DFT results

[HSE06 ΔSCF on r2SCAN+rVV10 geometries] gaseous benzotriazole, C atom (bonded to N and 2 C; C-N 1.36 Å, C-C 1.39 to 1.41 Å), single molecule in vacuum: E_B(C 1s) (E_vac = 0, calibrated to one experimental line) = 291.87 eV, C 1s BE shift from C with 4 bonded H neighbors in CH4 vapor = 1.03 eV
[HSE06 hybrid DFT] m-HfO2, Ni replacing Hf (NiHf), spin-1/2 center with charge -1 and roughly C1 symmetry (remark: the ground state is unsure): integrated spin density summed over all Hf sites = 0.01 electrons, integrated spin density summed over all Ni sites = 1.02 electrons, integrated spin density summed over all O sites = -0.04 electrons
[r2SCAN+rVV10] amorphous carbon-doped silicon oxide (SiCOH) with a methyl/Si molar ratio of one third (represented by Si30C10O55H30), one CH4 molecule, static geometry at the minimum-energy site of one simulation cell, centre 3.06 Å from the closest atom of the guest-free glass, closest contact H···H = 2.83 Å (remark: the glass is a bond-switching model): rigid-host harmonic frequency ω of guest mode 7 (in descending order of frequency) = 1320 cm^-1, rigid-host harmonic frequency ω of guest mode 8 (in descending order of frequency) = 1310 cm^-1, rigid-host harmonic frequency ω of guest mode 9 (in descending order of frequency) = 1310 cm^-1, rigid-host harmonic frequency ω of guest mode 10 (in descending order of frequency) = 150 cm^-1, rigid-host harmonic frequency ω of guest mode 11 (in descending order of frequency) = 120 cm^-1, rigid-host harmonic frequency ω of guest mode 12 (in descending order of frequency) = 70 cm^-1
[LC-ωPBE] Si(001)/Si2N2O interface, Si dangling bond (backed by three Si, a centre of the Pb family) near the interface, 0.8 Å into the Si from interface 1, total charge 0, reaction: Si• + HF → Si-F + H (remark: one path at one site in one model; the released atom ends up bonded, not free; an end point may not be fully relaxed; the path dips below its start; not checked against measurements): ΔE‡ (forward) = 0.94 eV, ΔE = E_final − E_initial = -1.20 eV
[LAK on r2SCAN geometries] amorphous InGaZnO4 of low density (4.75 g/cm³), Zn atom (bonded to 4 O; 2.87 Å from the defect) at an O vacancy holding two H (charge +2; as one H on metal and a hydroxyl; the missing O was bonded to 1 In and 3 Zn; nearest metals Zn at 1.9 Å, In at 1.9 Å, Zn at 2.0 Å, Zn at 3.1 Å and Zn at 3.2 Å) (remark: such values missed their lab check; a learned potential made the glass): ⁶⁷Zn quadrupolar coupling constant C_Q = -7.1 MHz
[transition-state theory on ωB97M-V//PBE0-D3(BJ)] the gas-phase reaction PCl3 + H2O → PCl2(OH) + HCl (remark: not checked against measurements; the barrier from the reactants' complex may be much higher): log10(k′/s⁻¹), with k′ the pseudo-first-order rate constant at 100 Pa co-reactant and 200 °C = -17.0, log10(k′/s⁻¹), with k′ the pseudo-first-order rate constant at 100 Pa co-reactant and 300 °C = -13.5, log10(k′/s⁻¹), with k′ the pseudo-first-order rate constant at 100 Pa co-reactant and 400 °C = -11.1
[r2SCAN meta-GGA] Ge [#227], pure shear stress on the (111) plane in the [1-10] direction: volumetric strain at a shear strain of 1.4% = 0.0 %, volumetric strain at a shear strain of 3.5% = 0.0 %, volumetric strain at a shear strain of 7% = 0.0 %, volumetric strain at a shear strain of 10.5% = 0.0 %, volumetric strain at a shear strain of 14% = 0.0 %, volumetric strain at a shear strain of 17.5% = -0.2 %
[HSE06 hybrid DFT] w-AlN, B replacing Al (BAl), neutral charge state: smallest eigenvalue of the on-site force-constant matrix of B = 16.6 eV/Å², intermediate principal value of the onsite force-constant tensor Φ_ii of the boron atom = 16.6 eV/Å², largest eigenvalue of the on-site force-constant matrix of B = 18.1 eV/Å²
[r2SCAN+rVV10 with PBEsol's Born charges and ε∞] perovskite SrTiO3 with 3 Ba for Sr in 4 formula units, lowest arrangement found, (111) film at +2% biaxial strain, space group Pm, pseudocubic axes a ≤ b ≤ c, single domain at 0 K and fixed strain (remark: this method missed its lab check; for one orientation of the dopants; the cell is polar, so this may be a frozen ferroelectric's response; r2SCAN+rVV10 missed a lab check of how strain shifts anatase's soft mode; omits the quantum motion that keeps real SrTiO3 non-polar): out-of-plane ΔP at 1 MV/cm (softer polarity) = 3.65 μC/cm², stored energy density at an out-of-plane field of 1 MV/cm in the softer direction = 1.82 J/cm³
[r2SCAN meta-GGA] diamond cubic Si [Fd-3m], Li on Si's site (remark: may be far off, from a poor partition): lithium Bader net charge at a total defect charge of +1 = 0.84 e, lithium Bader net charge at a total defect charge of 0 = 0.83 e, lithium Bader net charge at a total defect charge of -1 = 0.82 e
[r2SCAN+rVV10] Ta(NtBu)(NEt2)3 adsorbed on TiN(111), with a full layer of O in the places of the next N, molecular adsorption, coverage 0.68 nm⁻² (remark: an idealized termination; a bond of the surface opens): adsorption-induced deformation energy of the surface = 1.52 eV, adsorbate deformation energy = 0.71 eV, interaction energy between the distorted adsorbate and distorted surface = -4.31 eV, nonlocal vdW term of the adsorption energy = -1.00 eV
[r2SCAN ΔSCF on r2SCAN+rVV10 geometries] pristine Ru(0001), surface Ru atom (bonded to 9 Ru, and to O of the adsorbate; level with the adsorbate-free surface's top heavy atom) beside reacted MeCHO (split into C2H3O (on Ru) and H (on Ru)), surface coverage 0.99 nm⁻² (remark: other products may be lower): ruthenium 3d5/2 electron binding energy below the Fermi level after calibration against a single experimental peak = 279.84 eV, ΔE_B(Ru 3d5/2) relative to the substrate line = -0.15 eV, Ru 3d5/2 XPS shift due to initial-state effects, measured from the substrate's own peak = -0.10 eV, final-state contribution to the Ru 3d5/2 core-level shift relative to the substrate peak = -0.05 eV
[rev-vdW-DF2] Mo(111) bearing a layer of Mo adatoms, A = 1.2 nm²: work function at a coverage of 0.8 per nm² = 4.26 eV, adsorbate Bader charge, averaged over the adlayer, at 0.8 adsorbates/nm² = -0.17 e, work function at a coverage of 5.8 per nm² = 4.20 eV, adsorbate Bader charge, averaged over the adlayer, at 5.8 adsorbates/nm² = -0.10 e, work function at a coverage of 17.5 per nm² = 4.21 eV, adsorbate Bader charge, averaged over the adlayer, at 17.5 adsorbates/nm² = -0.03 e
[harmonic transition-state theory on r2SCAN+rVV10//rev-vdW-DF2] surface reaction CHOH_ads → CH_ads + OH_ads over Ir(211) (remark: the same calculation in rev-vdW-DF2 missed its lab check on barriers): 200 °C forward rate constant, log10(k/s⁻¹) = 4.2, 300 °C forward rate constant, log10(k/s⁻¹) = 5.6, 400 °C forward rate constant, log10(k/s⁻¹) = 6.6, log10 of the reverse rate constant in s⁻¹ at 300 °C, per site at unit coverages = -1.8
[r2SCAN meta-GGA] layered hexagonal (held flat) AlN with B on 8.33% of the cation sites, clamped to the wurtzite phase's (0001) plane at +1% biaxial strain, one quasi-random Al44B4N48 cell (remark: not checked against measurements): cell parameter a = 3.095 Å, c lattice parameter = 4.517 Å
[optB88-vdW//rev-vdW-DF2] cyclo[CH(SiCl2)CHCHCHCH] adsorbed on Co/Si-terminated CoSi(100) (remark: the same calculation in rev-vdW-DF2 missed its lab check): E_f (vs. HCl(g), SiH4(g), CH4(g), H2(g)) = 1.87 eV
[rev-vdW-DF2] the reaction dmap* + N2H4* → Hdmap* + NH2NH* on Cu(111), Hdmap: 1-dimethylamino-2-propanol, dmap: 1-dimethylamino-2-propoxide (remark: this method missed its lab check): E_TS − E_IS, with the reactants adsorbed separately as the initial state = 0.69 eV
[r2SCAN+rVV10//rev-vdW-DF2] the reaction CH3CCC(CH3)O* → CH3CCCCH3* + O* on Al/Rh-terminated RhAl(110) (remark: the same calculation in rev-vdW-DF2 missed its lab check): activation barrier relative to the adsorbed reactant = 1.05 eV, E_a,app (from the gas-phase reactant) = -1.99 eV
[CCSD(T)//ωB97X-D3(BJ)] gas-phase electron-impact dissociative ionization AlH(SH) + e⁻ → SH⁺ + AlH + 2e⁻ (remark: not checked against measurements): thermochemical reaction threshold ΔE(0 K) = 12.93 eV
[B2GP-PLYP-D3(BJ)//ωB97X-D3(BJ)] the gas-phase dissociative ionization e⁻ + PH(NH2) → PH⁺ + NH2 + 2 e⁻ (remark: not checked against measurements; a structure keeps a stray imaginary mode): thermochemical reaction threshold ΔE(0 K) = 13.30 eV
[B2GP-PLYP-D3(BJ)//ωB97X-D3(BJ)] the gas-phase dissociative electron attachment e⁻ + TiF2(OH) → TiF2⁻ + OH (remark: not checked against measurements): thermochemical reaction threshold ΔE(0 K) = 4.19 eV
[ωB97X-D3(BJ)] transition state of the gas-phase reaction Ru(C2H5)Cp(CO)2 + B(OH)(OSiH3)2 → Ru(OB(OSiH3)2)Cp(CO)2 + C2H6, singlet path, step 2 of 2; second reactant: a molecular model of boron's hydroxyl; surface modeled: silica: magnitude of ν_imag = 140 cm^-1, Ru–H bond length (additional bond between the reactants) = 2.00 Å, Ru–H Mayer BO (additional inter-reactant bond) = 0.14, Hirshfeld group charge Q of the atoms originating from the first reactant = 0.65 e
[RPBE//rev-vdW-DF2] surface dissociation step CH3C(CH2)OH* + * → CH3C(CH)OH* + H* on Ni/Si-terminated NiSi(111) (remark: not checked against measurements): Δ_rE for separately adsorbed species = -0.05 eV
[ωB97X-D3(BJ)] metathesis reaction MoCl4 + AlH(CH3)2 → MoHCl3 + Al(CH3)2Cl in the gas phase: ΔS_rxn at 298 K and 1 bar = 12.8 J/(mol K), reaction zero-point energy change ΔE_ZPE = 2.5 kJ mol⁻¹